DFT results

1. activated complex of the gas-phase oxygen transfer NiCl2 + N2O → NiOCl2 + N2, quintet path: ωB97X-D3(BJ) N-O distance (breaking bond) 1.39 Å, N-O Mayer bond order (breaking bond) 0.95, Ni-O distance (forming bond) 2.05 Å, Ni-O Mayer bond order (forming bond) 0.37
2. activated complex of the gas-phase oxygen transfer Pt(CH3)2(CO) + N2O → PtO(CH3)2(CO) + N2, S = 0 pathway: ωB97X-D3(BJ) N-O distance (breaking bond) 1.66 Å, N-O Mayer bond order (breaking bond) 0.49, Pt-O distance (forming bond) 1.97 Å, Pt-O Mayer bond order (forming bond) 0.80